{"compound": "sapphire (Al₂O₃)", "system": "La–vacancy defect pair (La_Al–V_O), q = 0", "method": "r2SCAN meta-GGA", "remark": "such values missed their lab check, which had only other elements", "initial-state Al 2p binding-energy shift from the perfect crystal (one atom 2.3 Å from the defect's centre) [eV]": -0.29, "initial-state Al 2p binding-energy shift from the perfect crystal (one atom 2.4 Å from the defect's centre) [eV]": -0.04, "initial-state Al 2p binding-energy shift from the perfect crystal (one atom 2.5 Å from the defect's centre) [eV]": -0.23}